PBEsol+DMFT gives HfNbO4 [I-4m2] (at 8 GPa) a largest lasting moment of a d shell in the paramagnet of 0.566 μB, a largest instantaneous moment of a d shell of 1.484 μB and a mass enhancement of the quasiparticles of 1.680.
PBEsol+DMFT predicts that monoclinic BaMnSO [P21/m, no. 11] ((010) plane strained biaxially by +2%) has a largest lasting moment of a d shell in the paramagnet of 4.749 μB and a largest instantaneous moment of a d shell of 4.776 μB.
PBEsol+DMFT predicts that tetragonal BaRuP [P4/nmm, no. 129] has a largest lasting moment of a d shell in the paramagnet of 0.046 μB, a largest instantaneous moment of a d shell of 1.425 μB and a mass enhancement of the quasiparticles of 1.044.
PBEsol+DMFT predicts that rhombohedral Na3CrH6 [R-3, no. 148] has a largest lasting moment of a d shell in the paramagnet of 3.283 μB and a largest instantaneous moment of a d shell of 3.460 μB.
PBEsol+DMFT gives tetragonal TiTaS [P4/nmm, no. 129] a largest lasting moment of a d shell in the paramagnet of 0.075 μB, a largest instantaneous moment of a d shell of 1.564 μB and a mass enhancement of the quasiparticles of 1.093.
PBEsol+DMFT gives Ta2NbIr [P4/mmm] a largest lasting moment of a d shell in the paramagnet of 0.104 μB, a largest instantaneous moment of a d shell of 1.697 μB and a mass enhancement of the quasiparticles of 1.033.
PBEsol+DMFT predicts that orthorhombic MnNi5 [Cmmm, no. 65] has a largest lasting moment of a d shell in the paramagnet of 3.485 μB and a largest instantaneous moment of a d shell of 3.656 μB.
PBEsol+DMFT gives tetragonal La2Pd2PSbO2 [P4mm, no. 99] (fixed La2Pd2PAsO2 cell) a largest lasting moment of a d shell in the paramagnet of 0.023 μB, a largest instantaneous moment of a d shell of 0.709 μB and a mass enhancement of the quasiparticles of 1.009.
PBEsol+DMFT predicts that orthorhombic Mn5Si [Cmmm, no. 65] (6 GPa) has a largest lasting moment of a d shell in the paramagnet of 2.249 μB and a largest instantaneous moment of a d shell of 2.744 μB.
PBEsol+DMFT predicts that Sr2NiCuAs2 [P-6m2] has a largest lasting moment of a d shell in the paramagnet of 0.209 μB, a largest instantaneous moment of a d shell of 0.952 μB and a mass enhancement of the quasiparticles of 1.546.
PBEsol+DMFT predicts that tetragonal FePd2Cu [P4/mmm, no. 123] has a largest lasting moment of a d shell in the paramagnet of 2.880 μB and a largest instantaneous moment of a d shell of 3.005 μB.
PBEsol+DMFT gives cubic IrRhZnGa [F-43m, no. 216] ((110) plane strained biaxially by -3%) a largest lasting moment of a d shell in the paramagnet of 0.025 μB, a largest instantaneous moment of a d shell of 1.116 μB and a mass enhancement of the quasiparticles of 1.047.